First-principles data

Task: estimate the HSE06 result for a Hf atom (bonded to 5 O at 1.94 to 2.24 Å and 1 Si at 2.86 Å; 2.0 Å from the defect's centre; 1.2 Å into the amorphous HfO2 from the interface) at an O vacancy (charge 0; 0.3 Å into the amorphous HfO2 from the interface) in a stack of amorphous HfO<sub>2</sub> film on amorphous SiO<sub>2</sub> (remark: one small model of the interface).
Answer: ground-state Hf partial charge from intrinsic atomic orbitals 1.42 e